Calculated properties

a collision-limit estimate on ωB97M(2)//PBE0-D3(BJ) with Lindemann falloff predicts that the gas-phase reaction WOI2 → WI2 + O (remark: not checked against measurements) has an upper bound on the rate constant as log10(k/s⁻¹), 300 °C, 100 Pa N₂ of -53.6.
DD-PBE0 on HSE06 geometries gives a vacancy of Si in diamond cubic Si (Fd-3m) (charge -1, spin 1/2, about C2v symmetry, nucleus: Si with 4 Si at 2.35 to 2.36 Å, 3.99 Å from the atom with the most spin, mean of 4 alike) (remark: not the lowest state that a search found; the ground state is unsure; the isotropic part lacks core polarization) an isotropic hyperfine constant a(²⁹Si) of -11.7 MHz and an anisotropic part b of the silicon-29 hyperfine interaction (where A∥ = a + 2b) of -2.18 MHz.
DFT-HSE06 predicts that near-interfacial V_O in an amorphous ZrO₂/Al₂O₃ bilayer, both layers amorphous (layer: amorphous Al₂O₃, distance from interface 2: 4.2 Å, bonded atoms: 3 Al, Fermi level: VBM of a-ZrO₂, reference: O₂ molecules) (remark: one site in one model; includes a wider rearrangement of the stack; a lower structure may be missing; not checked against measurements) has an E_f (q = +2) of -2.43 eV.
r2SCAN with HSE06 band edges predicts that Ga-site Sc in β-gallium(III) oxide (C2/m, no. 12) (4i site, CN = 6 (O), d_avg = 2.00 Å, each μ equal to that of the pure element) (remark: not checked against measurements) has an E_form (EF at midgap) of -4.16 eV and a favoured charge state with the Fermi energy at the middle of the band gap of 0.00 e.
r2SCAN+rVV10 predicts that a freestanding HfO₂ membrane with (001) faces and 2 cation layers, derived from the polar oIII polymorph (Pca2_1) (polar c axis, 2 O replaced by 2 F apiece on each surface per 26 Å² cell, faces labeled by the as-cut polarization) (remark: not checked against measurements; the film left that phase as it relaxed, and what it became depends on the search) has a mean cation–anion bond length in cation layer 1 (numbered from the positively polarized face) of 2.080 angstrom and a mean cation–anion bond length in cation layer 2 (numbered from the positively polarized face) of 2.080 angstrom.
r2SCAN+rVV10 with HSE06 band edges predicts that interstitial Zn in h-BN (P63/mmc) (remark: a lower state may be missing; the host's gap may be too narrow) has an E(+/0) - E_VBM of 2.76 eV, an E_CBM - E(+/0) of 2.76 eV, an E(0/-) - E_VBM of 5.10 eV and an E_CBM - E(0/-) of 0.41 eV.
DFT-r2SCAN predicts that W on Li's site in ferroelectric LiNbO3 (R3c) (remark: the spin is unsure) has an unpaired electron number in the q = +5 state of 0.0, an unpaired electron number in the q = +4 state of 1, an unpaired electron number in the q = -1 state of 0.0 and a μ_W in the PAW sphere at defect charge state q = +4 of 0.72 Bohr magnetons.
r2SCAN+rVV10 predicts that the reaction Zr-O + H2O → Zr-OH + H-O of one molecule with one Zr-O bond in ZrO₂ glass (for one 2.01 Å Zr–O bond chosen for its low-energy transition state, attacked Zr coordinated by 7 O, leaving O by 2 Zr, Zr–O–Zr angle 150°) (remark: this method missed its lab check on reaction energies; a learned potential made the glass; other bonds change too; the search is unsure in glasses with a metal; the molecule falls apart with next to no barrier; the attacked bond doesn't fully break) has an E(product) − E(empty glass) − E(free molecule) of -0.72 eV.